compound	space group	case	method	result
Fe5Ni7	C2/m	-	PBEsol+DMFT at 600 K with a fixed double counting, paramagnetic	paramagnet's gap by DMFT 0.0 eV; largest instantaneous local moment along one axis by DMFT 2.60 μB; lasting local moment by DMFT 2.27 μB
TiTaN	P3m1	double counting: fixed, bands: r2scan, kelvin: 600	r²SCAN+DMFT at 600 K with a fixed double counting, paramagnetic	paramagnet's gap by DMFT 0.0 eV; mass enhancement by DMFT 1.08; electronic heat capacity coefficient γ by DMFT, per formula unit 1.8 mJ/(mol K²); paramagnet's largest lasting local moment along one axis by DMFT 0.00 μB; largest instantaneous local moment along one axis by DMFT 1.505 μB
Mn2Co3Si	Cmmm	-	PBEsol+DMFT at 600 K with a fixed double counting, paramagnetic	paramagnet's gap by DMFT 0.0 eV; largest instantaneous local moment along one axis by DMFT 3.66 μB; lasting local moment by DMFT 3.48 μB
MoSi2-type FeAl2	I4/mmm	double counting: fixed, kelvin: 600	r²SCAN+DMFT at 600 K with a fixed double counting, paramagnetic	paramagnet's gap by DMFT 0.0 eV; paramagnet's largest lasting local moment along one axis by DMFT 0.03 μB; largest instantaneous local moment along one axis by DMFT 1.54 μB
Ca3Ru2O7	Cmc2_1	j: 0.31, double counting: following, bands: r2scan, kelvin: 600	r²SCAN+DMFT at 600 K with J = 0.31 eV, paramagnetic	paramagnet's gap by DMFT 0.0 eV; paramagnet's largest lasting local moment along one axis by DMFT 0.89 μB; largest instantaneous local moment along one axis by DMFT 1.66 μB
Y3Co4	Immm	double counting: fixed, kelvin: 600	r²SCAN+DMFT at 600 K with a fixed double counting, paramagnetic	paramagnet's gap by DMFT 0.0 eV
Chevrel-phase NaMo6Se8	-	double counting: fixed, kelvin: 600	PBEsol+DMFT at 600 K with a fixed double counting, paramagnetic	paramagnet's gap by DMFT 0.0 eV; mass enhancement by DMFT 1.12; electronic heat capacity coefficient γ by DMFT, per formula unit 26.0 mJ/(mol K²); paramagnet's largest lasting local moment along one axis by DMFT 0.10 μB; largest instantaneous local moment along one axis by DMFT 1.73 μB
Co21In2B6	Fm-3m	j: 1.2, double counting: fixed, bands: r2scan, kelvin: 600	r²SCAN+DMFT at 600 K with J = 1.2 eV and a fixed double counting, paramagnetic	paramagnet's gap by DMFT 0.0 eV; paramagnet's largest lasting local moment along one axis by DMFT 0.95 μB; largest instantaneous local moment along one axis by DMFT 1.73 μB